## α-quartz SiO₂, S-Sn pair (S_O–Sn_Si), charge 0, atom: O with 1 Si at 1.62 Å and 1 Sn at 1.92 Å, 1.9 Å from the defect
r2SCAN ΔSCF results
remark: such values missed their lab check
EB(O 1s) − EB(O 1s, perfect crystal): -0.65 eV
O 1s initial-state CLS vs. defect-free bulk: 0.04 eV
ΔEB(O 1s) due to final-state effects (vs. the pristine host): -0.69 eV

## BN (No. 186), (0001) intrinsic stacking fault with ...ABABCACA... stacking
r2SCAN with an RPA correction results
fault energy per unit area: -237 mJ/m²